{"compound": "short-circuited Pt(111)/wurtzite Al0.67Sc0.33N(0001)/Pt(111) capacitor", "system": "8 cation planes thick, ordered alloy with zigzag chains of the rarer cation, fcc Pt strained to fit the film, single domain, with 1/3 O added for each outermost cation at its top interface, polarized away from the top interface", "method": "r²SCAN+rVV10", "remark": "not checked against measurements; an interface reacted", "out-of-plane polarisation at the film centre normalised to the bulk value [%]": 104}
{"compound": "short-circuited Mo(110)/wurtzite Al0.67Sc0.33N(0001)/Mo(110) capacitor", "system": "8 cation planes thick, ordered alloy with zigzag chains of the rarer cation, at -2% biaxial strain, bcc Mo strained to fit the film, abrupt single-domain model", "method": "r²SCAN+rVV10", "remark": "not checked against measurements; the electrode is strained by up to 6.3%", "out-of-plane polarisation at the film centre normalised to the bulk value [%]": 102}
{"compound": "a shorted capacitor of wurtzite Al0.75Y0.25N (0001) between N-ended HfN(111) electrodes", "system": "8 cation planes thick, ordered alloy with zigzag chains of the rarer cation, rock-salt HfN strained to fit the film, abrupt single-domain model", "method": "r²SCAN+rVV10", "remark": "not checked against measurements; an electrode reconstructed", "out-of-plane polarisation at the film centre normalised to the bulk value [%]": 98}
{"compound": "a shorted capacitor of polar (Pca21) HfO2 (111) between Ru(0001) electrodes", "system": "6 cation planes thick, hcp Ru strained to fit the film, abrupt single-domain model, polarization counted from cubic fluorite, with 1/2 O added and 1/2 H added for each outermost cation at its top interface, polarized toward the top interface", "method": "r²SCAN+rVV10", "remark": "not checked against measurements", "out-of-plane polarisation at the film centre normalised to the bulk value [%]": 110}
{"compound": "a shorted capacitor of polar (Pca21) HfO2 (001) between W(110) electrodes", "system": "8 cation planes thick, bcc W strained to fit the film, abrupt single-domain model, polarization counted from cubic fluorite, with 1/2 O added and 1/2 H added for each outermost cation at its top interface, polarized away from the top interface", "method": "r²SCAN+rVV10", "remark": "not checked against measurements", "out-of-plane polarisation at the film centre normalised to the bulk value [%]": 104}
{"compound": "capacitor stack at 0 V (film: wurtzite Ga0.67Sc0.33N (0001), both electrodes: W-terminated WN (0001))", "system": "8 cation planes thick, ordered alloy with zigzag chains of the rarer cation, NiAs-type WN strained to fit the film, single domain", "method": "r²SCAN+rVV10", "remark": "not checked against measurements; an interface reacted", "out-of-plane polarisation at the film centre normalised to the bulk value [%]": 101}
{"compound": "a shorted capacitor of polar (Pca21) HfO2 (001) between Mo(110) electrodes", "system": "8 cation planes thick, bcc Mo strained to fit the film, abrupt single-domain model, polarization counted from cubic fluorite, with 1/2 O added for each outermost cation at its top interface, polarized toward the top interface", "method": "r²SCAN+rVV10", "remark": "not checked against measurements", "out-of-plane polarisation at the film centre normalised to the bulk value [%]": 96}
{"compound": "TaC(001)/Pca2_1-Hf0.5Zr0.5O2(001)/TaC(001) capacitor under short-circuit boundary conditions", "system": "8 cation planes thick, ordered alloy, rock-salt TaC strained to fit the film, abrupt single-domain model, polarization counted from cubic fluorite", "method": "r²SCAN+rVV10", "remark": "not checked against measurements; the electrode is strained by up to 5.3%", "out-of-plane polarisation at the film centre normalised to the bulk value [%]": 74}